Calculated properties

Calculations on the reaction O-SiMeCl2* + NH3 → O-SiMeCl(NH2)* + HCl (co-reactant's ligand exchange; following O-H* + SiMeCl3 → O-SiMeCl2* + HCl; the grafted Si is bonded to one O of the surface) on OH-terminated α-cristobalite SiO$_{2}$(101) with 4.9 OH nm⁻² as single silanols (simulation cell of area 1.63 nm²) with r2SCAN+rVV10 (remark: this method missed its lab check on barriers) yield a reaction barrier with respect to the adsorbed initial state of 0.70 eV, an energy of the transition state with respect to the infinitely separated reactants of -0.04 eV, a reverse reaction barrier, measured from an intermediate of 0.48 eV and an overall barrier height including desorption, max(E$_{j}$ − E$_{i}$) over all states i and later states j of 0.89 eV. With HSE06-D3(BJ)//r2SCAN+rVV10 with a ωB97M-V cluster correction, we obtain for the reaction In(CH3)3(g) → In(CH3)2* + CH3* (dissociative adsorption) at two bonded surface atoms (bare Ge and bare Ge) on otherwise H-covered Ge(110) (1.36 nm² cell) (remark: r2SCAN+rVV10 missed its lab check on barriers) an energy barrier measured from the adsorbed state of 0.17 eV, a TS energy vs. separated reactants of -0.62 eV, a reverse barrier of 1.98 eV and a ΔE‡_overall, largest rise from any state to a subsequent one of 0.17 eV.